Simulation summary

zircon-type hafnium silicate, La_Hf–v_O pair, charge -2, spin 1/2, about Cs symmetry, nucleus: Hf with 8 O at 2.09 to 2.35 Å, 3.54 Å from the atom with the most spin
functional: PBEsol on HSE06 geometries
∫(ρ↑ − ρ↓) dV over the atom's Voronoi cell: 0.002 electrons

α-alumina, Ca_Al–F_O pair, charge +1, spin 1/2, about C1 symmetry, nucleus: Al with 6 O at 1.80 to 2.17 Å, 2.17 Å from the atom with the most spin
functional: HSE06 hybrid DFT
remark: the isotropic part lacks core polarization
isotropic component of the aluminum-27 hyperfine interaction: -23.4 MHz
²⁷Al dipolar hyperfine coupling b (A∥ = a_iso + 2b): 0.47 MHz

wurtzite AlN [P63mc], Be on Al's site next to a vacancy of N, charge -1, spin 1/2, about Cs symmetry, nucleus: Al with 3 N at 1.90 to 1.91 Å, with the most spin
functional: PBEsol on HSE06 geometries
e²qQ/h of ²⁷Al: -1.30 MHz
∫(ρ↑ − ρ↓) dV over the atom's Voronoi cell: 0.237 electrons

interfacial diffusion of Ge at the Rh(111)/α-Al2O3(0001) coincidence interface with Al termination, 3:1 lattice match, 30° rotation, strains of -2.2% and -2.2% in Al2O3
functional: DFT (PBEsol)
remark: the same calculation in r2SCAN missed its lab check; an idealized interface; the cell's two interfaces act on each other across the thin layer
Ge_Rh–V_Rh pair migration barrier along [-101]: 1.36 eV
Ge_Rh–V_Rh pair migration barrier along [1-21]: 1.36 eV